{"compound": "Ba2CaSeO6", "space_group": "Fm-3m", "method": "r2SCAN", "formation energy [eV/atom]": -2.38}
{"compound": "hexagonal BaGa2O4 (barium gallate)", "space_group": "P6_322", "method": "r2SCAN", "formation energy [eV/atom]": -2.42}
{"compound": "rhombohedral RbPrS2", "space_group": "R-3m", "method": "r²SCAN+rVV10", "formation energy [eV/atom]": -2.12}
{"compound": "ZnSb2F12", "space_group": "P-1", "method": "r²SCAN+rVV10", "formation energy [eV/atom]": -2.53}